Relaxed structures from a DFT study of Ge on Si's site at the C core of the basal 30° Shockley partial in SiC (P63mc)

They can include metastable forms and reference structures, such as a clean host or a free molecule. Learned potentials proposed many of the starting structures, and made any amorphous part.

The defect in the dipole's cell (C448GeSi447, charge -2), relaxed in r2SCAN:
896
Lattice="19.1785 -20.1684 -0.681 18.2296 20.1684 0.7312 0 0 12.3107" pbc="T T T"
Si 20.819 -2.2 0.129
C 15.407 -0.333 0.072
Si 11.791 0.251 0.125
C 17.264 -17.957 0.193
Si 20.834 -17.334 0.197
C 20.9 -5.354 0.24
Si 19.106 -4.729 0.226
C 19.058 -2.835 0.153
C 24.435 -2.801 0.184
Si 15.483 -2.219 0.183
Si 26.209 -2.138 0.196
C 15.549 -15.435 0.286
C 20.883 -15.442 0.251
Si 19.112 -14.81 0.261
C 19.139 -12.914 0.291
C 24.497 -12.923 0.316
Si 15.583 -12.287 0.324
Si 20.925 -12.291 0.292
C 15.592 -10.404 0.322
C 20.932 -10.398 0.302
Si 17.368 -9.771 0.301
Si 22.714 -9.764 0.324
C 17.363 -7.88 0.282
C 22.707 -7.861 0.317
Si 15.581 -7.257 0.296
Si 20.919 -7.244 0.283
C 15.564 -5.377 0.267
Si 13.777 -4.75 0.306
Si 24.475 -4.697 0.277
C 13.74 -2.869 0.264
C 13.804 -12.904 0.363
C 10.258 -10.39 0.427
C 26.287 -10.404 0.385
Si 12.036 -9.768 0.374
C 12.034 -7.89 0.354
Si 10.256 -7.266 0.413
Si 26.286 -7.214 0.393
C 10.254 -5.4 0.422
C 26.282 -5.3 0.359
Si 28.071 -9.772 0.452
C 28.067 -7.856 0.478
Si 8.485 -4.764 0.508
Si 29.895 -4.701 0.544
Si 10.24 -2.248 0.454
C 10.24 -0.467 0.543
C 31.672 -5.351 0.597
C 8.48 -2.899 0.57
C 29.938 -2.802 0.604
C 3.219 -2.842 0.669
Si 5.007 -2.215 0.655
Si 31.752 -2.193 0.691
C 5.075 -0.323 0.75
Si 8.656 0.251 0.734
C 31.876 -0.298 0.838
Si 3.329 0.311 0.777
Si 35.417 0.32 0.84
Si 30.14 0.344 0.911
C 3.419 2.204 0.877
Si 7.041 2.792 0.947
C 8.812 2.143 1.012
C 30.2 2.242 1.025
Si 33.736 2.845 0.962
C 7.078 4.695 1.001
Si 5.3 5.339 0.968
Si 7.111 7.856 1.042
Si 28.479 2.973 1.142
Si 10.695 5.285 1.123
Si 32.015 5.375 1.069
C 10.69 7.21 1.125
C 28.489 4.827 1.163
Si 26.709 5.423 1.24
C 26.708 7.299 1.232
Si 12.471 7.848 1.207
Si 28.487 7.909 1.172
C 12.464 9.753 1.217
Si 24.928 10.406 1.229
C 24.93 12.283 1.225
Si 12.472 12.921 1.249
C 25.001 2.253 1.314
Si 12.518 2.769 1.343
C 12.499 4.681 1.257
C 23.184 4.754 1.321
Si 16.076 5.345 1.325
Si 21.405 5.374 1.341
C 16.054 7.246 1.283
C 21.385 7.266 1.309
Si 17.828 7.875 1.304
Si 23.154 7.9 1.285
C 17.819 9.765 1.293
C 23.151 9.778 1.267
Si 14.248 10.387 1.262
Si 19.597 10.4 1.293
C 14.253 12.29 1.283
C 19.603 12.293 1.302
Si 17.829 12.915 1.31
Si 23.162 12.916 1.272
C 17.851 14.805 1.342
C 23.176 14.796 1.304
Si 16.081 15.437 1.341
Si 21.415 15.436 1.34
Si 25.075 0.353 1.436
C 14.351 2.185 1.418
C 19.713 2.216 1.425
Si 17.919 2.834 1.422
Si 23.225 2.866 1.37
C 17.869 4.726 1.356
C 16.128 17.333 1.402
Si 17.921 17.964 1.42
C 23.348 -0.297 1.524
Si 19.811 0.32 1.529
C 17.994 19.859 1.5
C 18.07 -0.322 1.567
Si 14.487 0.284 1.601
C 19.925 -17.959 1.723
Si 18.164 -17.329 1.74
C 16.401 -2.849 1.722
C 21.735 -2.823 1.691
Si 18.152 -2.21 1.679
Si 23.503 -2.182 1.687
C 12.759 -0.364 1.701
C 18.211 -15.439 1.794
Si 16.444 -14.805 1.824
Si 21.789 -14.815 1.8
C 21.815 -12.914 1.83
Si 18.25 -12.29 1.834
C 18.26 -10.403 1.838
Si 20.039 -9.768 1.838
C 14.701 -7.889 1.845
C 20.033 -7.873 1.823
Si 18.248 -7.253 1.814
C 18.23 -5.367 1.776
C 23.585 -5.335 1.818
Si 16.441 -4.739 1.787
Si 21.784 -4.719 1.773
C 27.207 -2.722 1.816
Si 12.844 -2.239 1.81
C 16.469 -12.913 1.854
Si 12.923 -12.273 1.913
Si 23.605 -12.295 1.852
C 12.928 -10.399 1.904
C 23.609 -10.396 1.87
Si 14.704 -9.772 1.865
Si 25.394 -9.763 1.915
C 25.389 -7.849 1.92
Si 12.919 -7.27 1.881
Si 23.599 -7.232 1.861
C 12.911 -5.401 1.865
Si 27.192 -4.656 1.904
Si 9.365 -9.768 1.973
C 9.364 -7.896 1.959
Si 7.592 -7.268 2.024
Si 28.966 -7.226 2.034
Si 11.132 -4.772 1.956
C 11.109 -2.903 1.988
C 7.596 -5.4 2.052
C 28.976 -5.319 2.051
Si 5.84 -4.743 2.112
Si 7.649 -2.239 2.139
Si 29.051 -2.16 2.144
Si 32.581 -4.724 2.161
C 5.862 -2.857 2.178
C 32.629 -2.826 2.229
Si 2.35 -2.207 2.22
Si 34.429 -2.202 2.268
C 7.724 -0.351 2.268
C 2.415 -0.312 2.297
Si 0.665 0.318 2.318
Si 5.986 0.291 2.31
Si 27.635 0.55 2.347
C 34.514 -0.306 2.367
Si 32.759 0.329 2.403
Si 4.336 2.823 2.437
C 29.273 -0.294 2.455
C 6.103 2.185 2.455
C 32.841 2.219 2.496
C 4.385 4.718 2.491
Si 9.77 2.714 2.618
Si 31.09 2.862 2.566
C 9.789 4.646 2.631
C 31.123 4.75 2.614
Si 8 5.303 2.563
C 8.006 7.222 2.587
C 27.62 2.369 2.705
Si 29.369 5.42 2.694
C 29.376 7.295 2.703
Si 9.793 7.843 2.654
C 9.787 9.754 2.681
Si 11.569 10.39 2.746
Si 25.852 2.919 2.824
C 25.828 4.791 2.797
Si 13.393 5.321 2.796
Si 24.054 5.399 2.844
C 13.376 7.229 2.76
C 18.723 7.256 2.849
C 24.044 7.283 2.821
Si 15.153 7.862 2.81
Si 20.494 7.886 2.846
Si 25.818 7.908 2.777
C 15.144 9.758 2.807
C 20.487 9.771 2.83
C 25.816 9.779 2.759
Si 16.925 10.393 2.829
Si 22.264 10.406 2.811
C 11.569 12.3 2.773
C 16.931 12.291 2.844
C 22.268 12.293 2.813
Si 15.153 12.914 2.832
Si 20.498 12.918 2.841
C 11.603 2.126 2.882
C 22.362 2.23 2.928
Si 15.241 2.817 2.942
Si 20.58 2.848 2.949
C 15.195 4.713 2.865
C 20.53 4.737 2.892
Si 18.746 5.36 2.887
C 15.177 14.807 2.863
C 20.516 14.803 2.873
Si 18.751 15.437 2.89
C 18.792 17.33 2.948
C 26.056 -0.247 2.99
Si 22.451 0.335 3.043
C 17.049 2.206 2.972
C 15.444 -0.337 3.132
C 20.71 -0.312 3.088
Si 17.169 0.309 3.088
C 19.06 -2.836 3.232
Si 20.819 -2.199 3.209
Si 11.771 0.222 3.23
C 17.263 -17.957 3.27
Si 20.83 -17.333 3.275
C 20.881 -15.441 3.329
Si 19.11 -14.809 3.338
C 15.574 -5.383 3.343
C 20.901 -5.355 3.319
Si 19.108 -4.73 3.304
C 13.768 -2.881 3.329
C 24.451 -2.788 3.26
Si 15.505 -2.224 3.254
Si 26.237 -2.118 3.28
C 15.549 -15.435 3.363
C 13.805 -12.905 3.441
C 19.138 -12.914 3.369
C 24.497 -12.923 3.394
Si 15.584 -12.289 3.401
Si 20.924 -12.291 3.37
C 15.594 -10.407 3.399
C 20.932 -10.399 3.38
Si 17.37 -9.773 3.378
Si 22.714 -9.765 3.402
C 12.035 -7.9 3.431
C 17.367 -7.883 3.359
C 22.707 -7.863 3.395
Si 15.586 -7.263 3.373
Si 20.92 -7.245 3.361
C 26.284 -5.3 3.435
Si 13.79 -4.763 3.38
Si 24.48 -4.691 3.355
C 10.256 -10.392 3.504
C 26.287 -10.404 3.463
Si 12.037 -9.775 3.451
Si 28.071 -9.772 3.529
Si 10.252 -7.288 3.488
Si 26.286 -7.214 3.469
C 10.248 -5.431 3.497
C 28.067 -7.856 3.555
Si 8.481 -4.784 3.588
Si 29.894 -4.702 3.626
Si 10.241 -2.323 3.59
C 31.672 -5.351 3.676
C 8.474 -2.916 3.656
C 3.211 -2.844 3.746
C 29.935 -2.804 3.694
Si 4.995 -2.216 3.732
Si 31.747 -2.188 3.775
C 5.05 -0.323 3.821
Si 3.313 0.312 3.85
C 31.857 -0.294 3.934
Si 8.579 0.249 3.869
Si 35.417 0.321 3.916
Si 30.1 0.352 4.006
C 3.414 2.205 3.955
Si 7.033 2.794 4.031
Si 33.736 2.846 4.039
Si 5.299 5.339 4.046
C 8.808 2.134 4.095
C 30.203 2.24 4.11
C 7.078 4.694 4.08
Si 32.016 5.375 4.146
Si 7.112 7.855 4.121
C 10.215 -0.516 4.151
Si 28.474 2.929 4.229
C 28.485 4.803 4.244
Si 10.698 5.286 4.198
C 10.691 7.21 4.202
Si 28.486 7.909 4.25
C 12.504 4.683 4.324
Si 26.711 5.417 4.318
C 26.709 7.295 4.31
Si 12.473 7.848 4.282
C 12.465 9.753 4.293
C 23.15 9.777 4.344
Si 14.248 10.387 4.339
Si 24.928 10.404 4.306
C 24.929 12.283 4.303
Si 12.472 12.921 4.326
Si 23.161 12.914 4.349
C 25 2.262 4.389
Si 12.533 2.777 4.409
Si 23.226 2.867 4.446
C 17.869 4.726 4.434
C 23.183 4.754 4.399
Si 16.077 5.345 4.402
Si 21.405 5.374 4.419
C 16.054 7.245 4.36
C 21.385 7.266 4.387
Si 17.828 7.875 4.381
Si 23.154 7.899 4.362
C 17.819 9.765 4.37
Si 19.597 10.4 4.371
C 14.253 12.29 4.36
C 19.603 12.293 4.379
Si 17.828 12.915 4.388
C 17.851 14.804 4.419
C 23.173 14.793 4.38
Si 16.081 15.437 4.418
Si 21.411 15.434 4.417
Si 25.115 0.37 4.497
C 14.365 2.187 4.485
C 19.714 2.216 4.504
Si 17.921 2.835 4.501
C 16.128 17.333 4.479
Si 17.919 17.964 4.497
C 18.071 -0.321 4.649
C 23.367 -0.289 4.586
Si 14.541 0.287 4.642
Si 19.812 0.32 4.611
C 17.992 19.859 4.575
C 12.851 -0.375 4.705
C 19.922 -17.958 4.801
Si 18.162 -17.329 4.818
C 16.406 -2.85 4.802
C 21.739 -2.82 4.768
Si 18.155 -2.21 4.758
Si 23.507 -2.174 4.76
C 18.21 -15.439 4.872
Si 16.443 -14.805 4.902
Si 21.788 -14.813 4.878
C 16.468 -12.914 4.932
C 21.815 -12.913 4.908
Si 18.25 -12.29 4.912
Si 23.606 -12.297 4.931
C 18.26 -10.403 4.917
C 23.61 -10.397 4.948
Si 14.708 -9.778 4.943
Si 20.039 -9.769 4.916
C 14.709 -7.899 4.922
C 20.033 -7.873 4.901
Si 18.249 -7.254 4.892
Si 23.599 -7.232 4.937
C 12.933 -5.429 4.938
C 18.232 -5.368 4.855
C 23.585 -5.335 4.893
Si 16.445 -4.74 4.865
Si 21.786 -4.717 4.85
C 27.198 -2.732 4.897
Si 12.879 -2.267 4.866
Si 12.923 -12.274 4.99
C 12.929 -10.401 4.983
Si 25.394 -9.762 4.992
C 9.363 -7.901 5.04
C 25.389 -7.848 4.998
Si 12.931 -7.289 4.958
Si 11.156 -4.838 5.016
Si 27.189 -4.659 4.982
C 11.172 -3.015 5.019
Si 9.365 -9.771 5.053
Si 7.59 -7.271 5.104
Si 28.965 -7.228 5.112
C 7.592 -5.403 5.132
C 28.973 -5.323 5.13
Si 5.833 -4.749 5.19
Si 32.583 -4.725 5.238
Si 7.612 -2.241 5.216
Si 29.022 -2.149 5.223
C 5.842 -2.866 5.253
C 32.634 -2.829 5.304
Si 2.345 -2.207 5.298
Si 34.432 -2.202 5.345
C 7.619 -0.356 5.341
C 2.406 -0.312 5.374
C 34.522 -0.307 5.442
Si 0.659 0.318 5.396
Si 5.93 0.296 5.39
C 29.161 -0.263 5.516
Si 32.771 0.33 5.472
C 6.093 2.187 5.534
Si 4.33 2.827 5.516
C 32.845 2.22 5.574
Si 31.094 2.864 5.641
C 4.383 4.721 5.569
Si 8.004 5.301 5.641
Si 9.796 2.717 5.694
C 9.797 4.646 5.706
C 31.124 4.751 5.691
C 8.008 7.22 5.665
Si 9.793 7.844 5.731
C 27.591 2.373 5.778
Si 29.37 5.422 5.763
C 13.377 7.232 5.835
C 29.376 7.296 5.778
C 9.787 9.755 5.758
C 25.815 9.777 5.837
Si 11.569 10.389 5.823
C 10.253 -0.524 5.907
C 11.646 2.148 5.945
Si 25.838 2.93 5.899
C 15.194 4.713 5.942
C 25.822 4.798 5.877
Si 13.394 5.326 5.871
Si 24.051 5.402 5.922
C 18.723 7.255 5.927
C 24.042 7.284 5.899
Si 15.154 7.863 5.887
Si 20.494 7.885 5.924
Si 25.817 7.906 5.854
C 15.145 9.759 5.884
C 20.487 9.771 5.908
Si 16.926 10.393 5.907
Si 22.263 10.405 5.889
C 11.569 12.299 5.85
C 16.932 12.29 5.921
C 22.268 12.292 5.891
Si 15.153 12.913 5.909
Si 20.497 12.917 5.919
C 15.178 14.806 5.941
C 25.95 -0.285 6.046
C 17.047 2.206 6.05
C 22.365 2.23 6.007
Si 15.24 2.818 6.02
Si 20.581 2.847 6.028
C 20.531 4.736 5.97
Si 18.746 5.36 5.966
C 20.515 14.802 5.951
Si 18.749 15.437 5.968
C 18.788 17.33 6.026
Si 22.461 0.336 6.114
Si 27.59 0.555 6.141
C 15.435 -0.334 6.211
C 20.716 -0.311 6.166
Si 11.889 0.247 6.164
Si 17.164 0.309 6.17
C 17.263 -17.957 6.349
C 19.06 -2.835 6.312
C 24.435 -2.8 6.34
Si 15.505 -2.223 6.332
Si 20.821 -2.199 6.287
Si 20.828 -17.331 6.353
C 15.548 -15.435 6.442
C 20.88 -15.44 6.407
Si 19.11 -14.808 6.416
C 19.138 -12.913 6.447
Si 20.924 -12.29 6.448
C 17.367 -7.883 6.438
Si 20.92 -7.245 6.439
C 15.575 -5.383 6.421
C 20.901 -5.354 6.396
Si 19.108 -4.729 6.383
Si 24.474 -4.697 6.433
C 13.77 -2.882 6.405
Si 26.209 -2.138 6.352
C 13.804 -12.905 6.52
C 24.5 -12.927 6.471
Si 15.584 -12.289 6.48
C 15.594 -10.408 6.479
C 20.932 -10.398 6.458
C 26.288 -10.404 6.54
Si 12.037 -9.775 6.53
Si 17.37 -9.773 6.457
Si 22.714 -9.764 6.48
C 12.036 -7.9 6.51
C 22.708 -7.862 6.473
Si 15.587 -7.263 6.451
Si 26.286 -7.214 6.548
C 26.282 -5.3 6.514
Si 13.792 -4.764 6.456
Si 10.27 -2.32 6.509
C 10.257 -10.393 6.584
Si 28.071 -9.771 6.607
C 28.067 -7.856 6.633
Si 10.252 -7.288 6.57
C 10.251 -5.431 6.571
Si 8.486 -4.775 6.66
Si 29.895 -4.701 6.699
C 8.491 -2.901 6.709
C 31.672 -5.351 6.753
C 3.207 -2.845 6.824
C 29.939 -2.802 6.759
Si 4.988 -2.217 6.812
Si 31.752 -2.193 6.846
Si 8.692 0.209 6.839
C 5.025 -0.325 6.901
Si 3.3 0.314 6.931
C 31.877 -0.298 6.993
Si 35.415 0.321 6.996
C 3.41 2.206 7.033
Si 30.141 0.344 7.066
Si 7.052 2.772 7.104
Si 33.736 2.845 7.118
Si 5.304 5.332 7.123
C 8.848 2.107 7.161
C 30.2 2.242 7.181
C 7.088 4.681 7.156
Si 32.015 5.375 7.225
Si 7.112 7.856 7.198
Si 28.479 2.972 7.297
C 28.489 4.827 7.319
Si 10.697 5.293 7.278
C 10.69 7.214 7.279
Si 28.487 7.907 7.329
C 12.505 4.699 7.401
Si 26.709 5.422 7.396
C 16.053 7.245 7.438
C 26.708 7.297 7.388
Si 12.473 7.849 7.36
Si 23.154 7.899 7.44
C 12.465 9.754 7.371
C 17.819 9.765 7.448
C 23.15 9.777 7.423
Si 14.249 10.387 7.417
Si 19.597 10.4 7.449
Si 24.927 10.403 7.385
C 14.253 12.29 7.438
C 24.929 12.281 7.381
Si 12.473 12.921 7.404
Si 23.16 12.913 7.428
C 25.001 2.253 7.471
Si 12.535 2.801 7.487
Si 23.225 2.866 7.527
C 17.867 4.726 7.512
C 23.184 4.753 7.477
Si 16.074 5.345 7.48
Si 21.404 5.373 7.497
C 21.385 7.265 7.465
Si 17.827 7.875 7.459
C 19.603 12.292 7.458
Si 17.828 12.915 7.466
C 17.851 14.804 7.498
C 23.171 14.791 7.459
Si 16.081 15.437 7.496
Si 21.41 15.433 7.496
Si 25.076 0.353 7.592
C 14.356 2.191 7.564
C 19.711 2.216 7.582
Si 17.917 2.834 7.579
C 16.127 17.333 7.558
Si 17.919 17.964 7.577
C 12.779 -0.377 7.728
C 18.062 -0.321 7.73
C 23.348 -0.297 7.681
Si 14.496 0.29 7.714
Si 19.807 0.32 7.69
C 17.991 19.859 7.656
C 21.735 -2.823 7.849
Si 18.15 -2.209 7.839
Si 23.503 -2.182 7.844
C 19.922 -17.958 7.879
Si 18.162 -17.329 7.896
C 18.229 -5.366 7.933
Si 16.44 -4.737 7.945
Si 21.784 -4.718 7.929
C 16.398 -2.845 7.884
Si 12.85 -2.249 7.927
C 18.21 -15.439 7.95
Si 16.444 -14.805 7.98
Si 21.79 -14.814 7.955
C 16.469 -12.913 8.011
C 21.816 -12.914 7.985
Si 18.25 -12.29 7.991
Si 23.607 -12.298 8.008
C 18.26 -10.402 7.995
C 23.61 -10.397 8.025
Si 14.705 -9.773 8.021
Si 20.039 -9.768 7.994
C 14.703 -7.89 7.999
C 20.032 -7.872 7.979
Si 12.922 -7.272 8.035
Si 18.248 -7.252 7.97
Si 23.599 -7.232 8.016
C 12.917 -5.403 8.015
C 23.584 -5.335 7.974
C 27.208 -2.722 7.971
Si 12.923 -12.273 8.07
C 12.928 -10.399 8.062
Si 9.365 -9.768 8.133
Si 25.394 -9.763 8.07
C 9.364 -7.896 8.121
C 25.389 -7.849 8.076
Si 11.139 -4.781 8.081
Si 27.192 -4.656 8.059
C 11.126 -2.919 8.058
Si 7.591 -7.267 8.18
Si 28.966 -7.227 8.19
C 7.596 -5.399 8.204
C 28.976 -5.319 8.207
Si 5.838 -4.744 8.264
Si 32.581 -4.724 8.316
C 5.856 -2.861 8.322
Si 7.642 -2.233 8.285
Si 29.051 -2.16 8.3
C 32.629 -2.826 8.384
Si 2.347 -2.207 8.378
Si 34.429 -2.202 8.424
C 7.674 -0.354 8.359
Si 5.96 0.291 8.436
C 2.407 -0.312 8.458
C 34.514 -0.307 8.524
Si 0.661 0.318 8.477
Si 27.636 0.551 8.502
C 29.273 -0.294 8.61
Si 32.759 0.329 8.559
C 6.103 2.183 8.606
Si 4.337 2.823 8.59
C 4.386 4.718 8.646
C 32.841 2.219 8.652
Si 31.09 2.862 8.722
Si 8.002 5.304 8.718
C 8.006 7.223 8.742
Si 9.788 2.724 8.774
C 9.789 4.656 8.783
C 31.123 4.75 8.77
Si 29.369 5.42 8.85
Si 9.793 7.845 8.81
C 9.787 9.755 8.836
C 27.62 2.369 8.86
C 13.376 7.234 8.915
C 29.376 7.295 8.859
Si 25.818 7.908 8.933
C 25.816 9.779 8.916
Si 11.569 10.389 8.901
C 11.57 12.3 8.928
C 11.63 2.232 9.023
Si 25.852 2.919 8.98
C 15.191 4.713 9.021
C 20.529 4.737 9.048
C 25.828 4.792 8.953
Si 13.392 5.327 8.954
Si 18.744 5.36 9.044
Si 24.054 5.399 9
C 18.722 7.255 9.005
C 24.044 7.283 8.977
Si 15.153 7.863 8.965
Si 20.493 7.885 9.001
C 15.145 9.759 8.962
C 20.487 9.771 8.986
Si 16.926 10.393 8.985
Si 22.263 10.406 8.967
C 16.932 12.291 8.999
C 22.268 12.292 8.97
Si 15.153 12.914 8.987
Si 20.497 12.917 8.998
C 15.177 14.807 9.019
C 20.515 14.802 9.03
Si 18.75 15.437 9.047
C 26.057 -0.247 9.146
C 17.041 2.206 9.128
C 22.36 2.23 9.084
Si 15.233 2.816 9.102
Si 20.578 2.847 9.106
C 18.79 17.33 9.105
C 20.706 -0.312 9.246
Si 17.141 0.309 9.247
Si 22.448 0.335 9.2
C 15.394 -0.33 9.291
Ge 11.8 0.265 9.303
C 17.264 -17.957 9.426
Si 20.833 -17.334 9.43
C 19.055 -2.835 9.391
C 24.451 -2.788 9.416
Si 15.482 -2.217 9.411
Si 20.816 -2.199 9.366
Si 26.237 -2.118 9.435
C 10.146 -0.512 9.384
C 15.549 -15.435 9.519
C 20.882 -15.441 9.484
Si 19.111 -14.809 9.494
C 19.138 -12.914 9.524
C 24.498 -12.925 9.549
Si 20.925 -12.291 9.525
C 20.932 -10.398 9.536
Si 17.368 -9.77 9.534
C 17.363 -7.879 9.515
Si 15.581 -7.256 9.529
Si 20.919 -7.245 9.517
C 15.564 -5.375 9.499
C 20.899 -5.354 9.475
Si 13.777 -4.746 9.535
Si 19.105 -4.728 9.461
Si 24.481 -4.691 9.51
C 13.737 -2.858 9.485
C 13.805 -12.904 9.597
Si 15.584 -12.287 9.557
C 15.592 -10.404 9.556
C 26.287 -10.403 9.619
Si 12.036 -9.768 9.608
Si 22.714 -9.765 9.557
C 12.034 -7.891 9.587
C 22.707 -7.863 9.551
Si 10.255 -7.268 9.644
Si 26.286 -7.214 9.624
C 10.254 -5.403 9.645
C 26.284 -5.3 9.59
Si 10.229 -2.27 9.616
C 10.257 -10.389 9.662
Si 28.071 -9.771 9.685
C 28.067 -7.856 9.71
Si 8.481 -4.768 9.738
C 31.672 -5.352 9.831
Si 29.894 -4.702 9.782
C 8.472 -2.91 9.792
C 29.935 -2.804 9.849
C 3.217 -2.843 9.901
Si 5.004 -2.216 9.886
Si 31.747 -2.188 9.931
Si 8.641 0.237 9.936
C 5.062 -0.323 9.972
Si 3.322 0.312 10.006
C 31.857 -0.294 10.09
Si 35.418 0.321 10.074
C 3.418 2.204 10.109
Si 30.1 0.352 10.161
C 8.825 2.13 10.24
Si 7.047 2.785 10.18
Si 33.736 2.846 10.195
C 7.081 4.691 10.233
Si 5.302 5.336 10.201
C 30.203 2.24 10.265
Si 32.016 5.376 10.302
Si 7.112 7.856 10.276
Si 28.474 2.929 10.384
C 28.485 4.803 10.4
Si 10.696 5.291 10.357
C 10.69 7.214 10.358
Si 12.472 7.848 10.44
Si 28.487 7.911 10.406
C 12.465 9.753 10.45
C 25 2.262 10.544
C 12.504 4.701 10.491
Si 26.712 5.418 10.474
C 16.053 7.245 10.516
C 21.385 7.266 10.542
C 26.709 7.296 10.465
Si 17.827 7.874 10.537
Si 23.154 7.9 10.517
C 17.818 9.765 10.526
C 23.151 9.778 10.5
Si 14.248 10.387 10.495
Si 19.597 10.4 10.527
Si 24.928 10.407 10.462
C 14.253 12.29 10.516
C 19.603 12.293 10.536
C 24.93 12.285 10.459
Si 12.472 12.92 10.482
Si 17.829 12.915 10.544
Si 23.162 12.916 10.505
C 23.175 14.795 10.536
C 14.351 2.192 10.647
Si 12.527 2.801 10.579
Si 23.225 2.867 10.601
C 17.866 4.725 10.59
C 23.183 4.755 10.554
Si 16.073 5.344 10.559
Si 21.404 5.374 10.574
C 17.851 14.804 10.576
Si 16.081 15.437 10.574
Si 21.414 15.435 10.573
C 16.129 17.333 10.635
C 23.367 -0.289 10.74
Si 25.115 0.37 10.652
C 19.708 2.215 10.66
Si 17.914 2.833 10.658
Si 17.92 17.964 10.654
C 17.994 19.859 10.735
C 18.051 -0.321 10.805
Si 14.482 0.291 10.827
Si 19.799 0.319 10.766
C 21.739 -2.821 10.922
Si 18.142 -2.209 10.915
Si 23.507 -2.174 10.915
C 19.926 -17.959 10.956
Si 18.164 -17.33 10.974
C 18.211 -15.44 11.028
Si 21.79 -14.814 11.033
Si 18.246 -7.251 11.048
C 18.225 -5.364 11.011
C 23.585 -5.335 11.048
Si 16.435 -4.735 11.022
Si 21.786 -4.717 11.005
C 16.387 -2.844 10.959
Si 12.833 -2.238 11.037
C 12.782 -0.366 10.951
Si 16.444 -14.805 11.058
C 16.469 -12.913 11.088
C 21.815 -12.914 11.063
Si 12.923 -12.271 11.146
Si 18.25 -12.29 11.068
Si 23.606 -12.296 11.085
C 12.928 -10.396 11.139
C 18.259 -10.402 11.072
C 23.609 -10.396 11.103
Si 14.703 -9.77 11.099
Si 20.038 -9.768 11.071
Si 25.394 -9.762 11.148
C 14.699 -7.886 11.077
C 20.031 -7.872 11.057
Si 12.919 -7.263 11.113
Si 23.599 -7.232 11.092
C 12.909 -5.393 11.095
Si 27.189 -4.66 11.137
C 27.199 -2.732 11.052
Si 9.367 -9.762 11.209
C 9.367 -7.887 11.196
C 25.389 -7.848 11.153
Si 11.13 -4.759 11.172
C 11.103 -2.902 11.173
Si 7.593 -7.264 11.259
Si 28.965 -7.228 11.268
C 7.598 -5.398 11.286
C 28.974 -5.323 11.285
Si 5.841 -4.741 11.344
Si 32.583 -4.725 11.393
C 5.86 -2.858 11.405
Si 7.645 -2.229 11.366
Si 29.022 -2.149 11.379
C 32.634 -2.829 11.46
Si 2.354 -2.207 11.454
Si 34.432 -2.202 11.5
C 2.422 -0.312 11.535
C 7.692 -0.347 11.473
Si 5.979 0.293 11.527
C 34.522 -0.307 11.598
Si 0.668 0.317 11.554
Si 32.771 0.33 11.628
C 29.161 -0.263 11.671
C 6.102 2.187 11.685
C 32.845 2.22 11.729
Si 4.338 2.823 11.668
C 4.385 4.719 11.724
Si 31.094 2.864 11.796
C 31.124 4.751 11.847
Si 8.002 5.302 11.795
C 8.006 7.222 11.82
C 27.591 2.373 11.933
Si 9.784 2.711 11.852
C 9.792 4.647 11.861
Si 29.37 5.423 11.919
C 29.377 7.297 11.933
Si 9.793 7.843 11.888
C 9.787 9.755 11.914
C 25.822 4.799 12.032
Si 13.391 5.325 12.036
C 13.376 7.232 11.996
Si 15.153 7.863 12.044
Si 25.818 7.909 12.01
C 15.144 9.759 12.04
C 25.817 9.781 11.992
Si 11.569 10.389 11.979
Si 22.264 10.407 12.044
C 11.569 12.299 12.006
C 22.269 12.293 12.047
C 11.625 2.155 12.107
Si 25.838 2.93 12.054
C 15.191 4.712 12.101
C 20.531 4.736 12.124
Si 18.746 5.36 12.12
Si 24.051 5.403 12.077
C 18.723 7.255 12.082
C 24.043 7.286 12.054
Si 20.494 7.886 12.079
C 20.487 9.771 12.064
Si 16.926 10.393 12.063
C 16.932 12.29 12.077
Si 15.153 12.913 12.065
Si 20.498 12.918 12.075
C 15.178 14.806 12.097
C 20.517 14.803 12.107
Si 18.752 15.437 12.124
C 25.95 -0.285 12.201
C 17.04 2.206 12.208
C 22.364 2.23 12.161
Si 15.231 2.815 12.181
Si 20.58 2.847 12.182
C 18.794 17.331 12.182
C 20.715 -0.312 12.317
Si 17.146 0.308 12.331
Si 22.46 0.336 12.267
Si 27.59 0.555 12.296
